{"compound": "NaZr3TiN5", "space_group": "C2/m, no. 12", "method": "r2SCAN", "density [g/cm³]": 5.97, "cohesive energy [eV/atom]": 6.39, "states at Fermi level [per eV per atom]": 0.218}